DFT-r2SCAN predicts that Li replacing vanadium (Li_V) in tetragonal MgV₂O₄ in I4₁/amd, no. 141 (substituted fraction x = 1/8) (remark: doubtful: the reference from which the result counts may be unsound) has a substitution energy of 0.31 eV.
DFT-HSE06 gives Pt replacing Sn (Pt_Sn) in 4H-SnS₂ in P6₃mc, no. 186 (substituted fraction x = 1/8) (remark: doubtful: it includes the strain energy of another functional's geometry) a substitution energy of -0.22 eV.
DFT-PBEsol gives Hf replacing Sc (Hf_Sc) in cubic Sc₄Rh₇Ge₆ in Im-3m, no. 229 (substituted fraction x = 1/8) a substitution energy of 0.30 eV.
MACE-MPA-0 (machine-learned potential) predicts that a substitutional Co impurity (Co_Au) in body-centered cubic Au (substituted fraction x = 1/32) has a substitution energy of 1.02 eV.
DFT-PBEsol predicts that Br substituting for Se (site 1 of 4) in Zn3In2Se6 in R3 (1 in 18) has a substitution energy of 0.73 eV.
DFT-r2SCAN gives Mn substituting for Li (site 1 of 2) in Li2PbF6 in R3 (1 in 8) a substitution energy of 0.20 eV.
DFT (LDA) gives Ta substituting for Nb in Ti2NbAl3 in P-3m1 (1 in 6) (remark: doubtful: it includes the strain energy of another functional's geometry) a substitution energy of 0.16 eV.
PET-OMat-S (machine-learned potential) gives P replacing B (P_B) in rhombohedral La₂Pd₆B in R-3m, no. 166 (substituted fraction x = 1/4) a substitution energy of -1.12 eV.
vdW-DF2 predicts that Ta replacing Zr (Ta_Zr) (site 3 of 3) in monoclinic HfZr₅P₆ in C2/m, no. 12 (substituted fraction x = 1/15) (remark: doubtful: it includes the strain energy of another functional's geometry) has a substitution energy of 2.08 eV.
SCAN predicts that W replacing Ti (W_Ti) in tetragonal TiCuAl₆ in P4/mmm, no. 123 (substituted fraction x = 1/4) (remark: doubtful: it includes the strain energy of another functional's geometry) has a substitution energy of 1.25 eV.
DFT-r2SCAN predicts that Ti replacing In (Ti_In) (site 3 of 3) in orthorhombic In₃N₂P in Cmc2₁, no. 36 (substituted fraction x = 1/12) has a substitution energy of -1.81 eV.
DFT-PBEsol predicts that Se replacing N (Se_N) (site 2 of 8) in monoclinic HfW₃Mo₄N₈ in Pm, no. 6 (substituted fraction x = 1/16) has a substitution energy of 4.08 eV.